Simulation summary

formula & symmetry & method & calculated minimum direct band gap [eV] \\
\hline
orthorhombic AlGa2PN2 & Imm2 & hybrid DFT (HSE06) & 1.031 \\
trigonal Na2RbCs3Sb2 & P3m1 & B3PW91 & 1.326 \\